Calculated properties

compound	space group	system	functional	remark	D(E) averaged from about 0.4 eV below to about 0.4 eV above E_F [states/eV per atom]
YHfPt6	P4/mmm	neutral Pt vacancy (next to 8 Pt and 4 Y), 32-atom cell	HSE06	-	0.376
orthorhombic molybdenum vanadium selenide Mo3VSe8	Pmm2, No. 25	-	HSE06	doubtful: the cells may be in different spin or electronic states, so their differences needn't come from the stated change	0.236
tetragonal Nb-Au-Al compound NbAuAl2	P4/mmm, No. 123	point defect Al_Nb⁰, 32-atom cell	r²SCAN	-	0.390
Y3ScAl4	P4/mmm	Sn substituting for Al (8-fold site), 1 in 16	HSE06	-	0.407
Ti8C5	R-3m	Ga substituting for Ti (3-fold site), 1 in 16	r²SCAN	-	0.449
hexagonal zirconium titanium gallium antimonide Zr3Ti3GaSb2	P-62m, No. 189	-	MS-PBEl	-	0.559
monoclinic Ag2SbSnTe4	P2/m, No. 10	point defect Sn_Sb⁰, 32-atom cell	SOGGA	-	0.354
trigonal Ag-Cu-Al compound Ag2Cu5Al5	P3m1, No. 156	-	r2SCAN+rVV10+SOC	-	0.309